Calculated properties

Compound & Space group & Case & Theory & Remark & Result \\
\hline
ScNi2Zn & P4/mmm & neutral Zn-on-Ni antisite, 32-atom cell & HSE & - & D(E) averaged from about 0.4 eV below to about 0.4 eV above E$_{F}$ 0.291 states/eV per atom \\
CaLiN & P4$_{2}$/mmc & V$_\text{N}^{×}$ defect, 24-atom supercell & r²SCAN & doubtful & net spin magnetisation per cell 1 μB \\
AlIn$_{2}$CoIr$_{2}$Ti$_{3}$ & Amm2 & - & LDA & - & D(E) averaged from about 0.4 eV below to about 0.4 eV above E$_{F}$ 0.653 states/eV per atom; spin polarisation in the vicinity of the Fermi level 0.76 %; maximum atom-resolved spin moment 0.252 μB \\
La$_{2}$AsTe & R$\bar{3}$m & Te$_\text{As}^{×}$ defect, 28-atom supercell & HSE & - & D(E) averaged from about 0.4 eV below to about 0.4 eV above E$_{F}$ 0.345 states/eV per atom \\
Ta2InSe2S2 & Cm & neutral Se vacancy, 35-atom cell & r²SCAN & - & D(E) averaged from about 0.4 eV below to about 0.4 eV above E$_{F}$ 0.408 states/eV per atom \\
In$_{5}$Pt & P2$_{1}$/m & (100) surface, slab thickness = 8.3 Å & BEEF-vdW & doubtful: it includes the strain energy of another functional's geometry & specific surface energy 0.4 J m⁻² \\
CoRh$_{2}$ & P$\bar{3}$m1 & (10$\bar{1}$0) surface, slab thickness = 9.1 Å & mBEEF & doubtful: it includes the strain energy of another functional's geometry & specific surface energy 2.2 J m⁻² \\
titania-II & Pbcn & Co$_\text{Ti}$ defect, 1 of 8 replaced & r2SCAN+rVV10 & - & substitution energy E$_{sub}$ 8.0 eV \\
BaRhB & P4/nmm & - & GGA-PBEsol & without LO-TO splitting & highest Γ-point phonon frequency 527 1/cm \\
ordered Ba$_{0.5}$Ca$_{0.5}$Mg$_{0.5}$Zn$_{0.5}$ & F$\bar{4}$3m & Mg$_\text{Ca}^{×}$ defect, supercell size: 32 atoms, reference: pure elements & r²SCAN & - & formation enthalpy 0.4 eV \\
ZrPdAs & P31m & Bi substituting for As (next to 3 Pd and 6 Zr), 1 in 9 & r²SCAN & doubtful: the average over energy may be far from the value at the Fermi level itself, and can even change the other way & D(E) averaged from about 0.4 eV below to about 0.4 eV above E$_{F}$ 0.580 states/eV per atom \\
AuAgCs$_{2}$Te$_{2}$ & P$\bar{6}$m2 & (11$\bar{2}$0) surface, slab thickness = 4.7 Å & GGA-PBEsol & - & specific surface energy 0.2 J m⁻² \\